Crystal, Symmetry, Functional, Theoretical band-gap energy [eV]
K2SbBrCl5, "P-1, no. 2", HSEsol, 1.0